Computed values

GGA-PBEsol gives tetragonal BrClCuO2Sr2(1 0 0) (#107) (5.9 Å film) a density of states within about 0.2 eV of the Fermi level of 0.350 states/eV per atom.
DFT-LDA predicts that a neutral Se_Hg center (next to 4 Te) in trigonal Hg2SeTe2Zn (#156) (24-atom cell) has a net spin moment of the cell of 1.914 μB and a largest spin moment on one atom of 0.786 μB.
r2SCAN meta-GGA gives a neutral Ag_Sn center in orthorhombic Ag5In2Sn (#47) (32-atom cell, from the pure elements) a formation energy of -0.40 eV.
GGA-PBEsol gives a Br_S center in rhombohedral β-CCuNS (1 in 8) a substitution energy of 3.06 eV.
HSE06 hybrid DFT predicts that a (001)-oriented slab of C5Hf4V (about 11 Å thick ({100} on the underlying cubic axes), with Si for the outermost C) has a theoretical band gap of 0.00 eV.
r2SCAN meta-GGA predicts that a neutral Al_Ga center (site 2 of 3) in orthorhombic AlGa2Sb3 (#25) (24-atom cell, from the pure elements) has a formation energy of -0.06 eV.
GGA-PBEsol gives Ga3Al2As2P3 (F222) a hole mass (harmonic mean over directions) of 0.226 m_e.
SOGGA gives orthorhombic Co2Ge3Hf3 (#63) a density of states within about 0.4 eV of the Fermi level of 0.692 states/eV per atom.